| Formula | Symmetry | Theory | Single-crystal elastic constant C11 [GPa] | Single-crystal elastic constant C12 [GPa] | Single-crystal elastic constant C13 [GPa] | Single-crystal elastic constant C22 [GPa] | Single-crystal elastic constant C23 [GPa] | Single-crystal elastic constant C33 [GPa] |
|---|---|---|---|---|---|---|---|---|
| ZnCrSF₅ | P1, no. 1 | r²SCAN+U | 38.3 | 16.7 | 4.0 | 70.4 | 21.3 | 79.4 |